Simulation summary

gas-phase dissociative electron attachment e⁻ + ZnCl(Me-amd) → ZnCl + Me-amd⁻, Me-amd: N,N'-dimethylacetamidinato
functional: B2GP-PLYP-D3(BJ)//ωB97X-D3(BJ)
remark: not checked against measurements
thermodynamic energy threshold E<sub>thr</sub> at 0 K: 2.05 eV

gas-phase dissociative attachment (e + YCl<sub>3</sub>(AsH<sub>3</sub>) → AsH<sub>3</sub> + YCl<sub>3</sub>⁻)
functional: CCSD(T)//ωB97X-D3(BJ)
remark: not checked against measurements
thermodynamic energy threshold E<sub>thr</sub> at 0 K: -0.82 eV

the gas-phase dissociative ionization e⁻ + SiBr(NMe2)3 → Si(NMe2)3 + Br⁺ + 2 e⁻
functional: PBE0-D3(BJ)//ωB97X-D3(BJ)
remark: not checked against measurements
thermodynamic energy threshold E<sub>thr</sub> at 0 K: 16.05 eV

ionizing electron–Si<sub>3</sub>Cl<sub>8</sub> collision in the gas phase that yields the Si(SiCl<sub>3</sub>)Cl<sub>2</sub> cation, a neutral SiCl<sub>3</sub> fragment and 2 free electrons, parent molecule: octachlorotrisilane
functional: ωB97M-V//ωB97X-D3(BJ)
remark: not checked against measurements
thermodynamic energy threshold E<sub>thr</sub> at 0 K: 10.69 eV

dissociative attachment process e + RuH<sub>2</sub>Cl<sub>2</sub> → Cl + RuH<sub>2</sub>Cl⁻ in the gas phase
functional: CCSD(T)//ωB97X-D3(BJ)
remark: not checked against measurements
thermodynamic energy threshold E<sub>thr</sub> at 0 K: 1.38 eV

gas-phase DI channel e⁻ + BCl<sub>2</sub>(NH<sub>2</sub>) → 2e⁻ + BCl(NH<sub>2</sub>)⁺ + Cl
functional: ωB97M-V//ωB97X-D3(BJ)
remark: not checked against measurements
thermodynamic energy threshold E<sub>thr</sub> at 0 K: 11.95 eV

gas-phase ion-pair formation e⁻ + HiPr-fmd → CH3CHNHCHNCH(CH3)2⁺ + CH3⁻ + e⁻, parent molecule: N,N'-diisopropylformamidine
functional: ωB97M-V//ωB97X-D3(BJ)
remark: not checked against measurements
thermodynamic energy threshold E<sub>thr</sub> at 0 K: 9.12 eV

gas-phase DI channel e⁻ + TaF<sub>2</sub> → 2e⁻ + TaF⁺ + F
functional: ωB97M-V//ωB97X-D3(BJ)
remark: not checked against measurements; a ground state's spin is unsure
thermodynamic energy threshold E<sub>thr</sub> at 0 K: 14.12 eV

appearance of F⁺ from gaseous MoF<sub>3</sub>(NH<sub>2</sub>) under electron impact (co-products: MoF<sub>2</sub>(NH<sub>2</sub>) + 2 e⁻)
functional: PBE0-D3(BJ)//ωB97X-D3(BJ)
remark: not checked against measurements
thermodynamic energy threshold E<sub>thr</sub> at 0 K: 21.92 eV

dissociative attachment process e + CHF<sub>2</sub>CN → F + CHFCN⁻ in the gas phase, parent molecule: difluoroacetonitrile
functional: PBE0-D3(BJ)//ωB97X-D3(BJ)
remark: not checked against measurements
thermodynamic energy threshold E<sub>thr</sub> at 0 K: 2.92 eV

the gas-phase dissociative ionization e⁻ + PFBr → PBr + F⁺ + 2 e⁻
functional: CCSD(T)//ωB97X-D3(BJ)
remark: not checked against measurements
thermodynamic energy threshold E<sub>thr</sub> at 0 K: 22.04 eV

dipolar dissociation (DD) channel e⁻ + SiHF → F⁻ + [SiH]⁺ + e⁻ (gas phase)
functional: B2GP-PLYP-D3(BJ)//ωB97X-D3(BJ)
remark: not checked against measurements
thermodynamic energy threshold E<sub>thr</sub> at 0 K: 10.61 eV

gas-phase dissociative ionization e⁻ + As(tBu)Cl2 → As(tBu)Cl + Cl⁺ + 2 e⁻
functional: B2GP-PLYP-D3(BJ)//ωB97X-D3(BJ)
remark: not checked against measurements
thermodynamic energy threshold E<sub>thr</sub> at 0 K: 16.20 eV

reaction TiOI2(g) + e⁻ → TiI2⁺(g) + O⁻(g) + e⁻
functional: PBE0-D3(BJ)//ωB97X-D3(BJ)
remark: not checked against measurements
thermodynamic energy threshold E<sub>thr</sub> at 0 K: 12.69 eV

the gas-phase dissociative ionization e⁻ + W(NH2)2 → W(NH2) + NH2⁺ + 2 e⁻
functional: ωB97M-V//ωB97X-D3(BJ)
remark: not checked against measurements; a ground state's spin is unsure
thermodynamic energy threshold E<sub>thr</sub> at 0 K: 14.95 eV

gas-phase dissociative ionization e⁻ + NbCl4(SMe) → NbCl4 + SMe⁺ + 2 e⁻
functional: PBE0-D3(BJ)//ωB97X-D3(BJ)
remark: not checked against measurements
thermodynamic energy threshold E<sub>thr</sub> at 0 K: 11.17 eV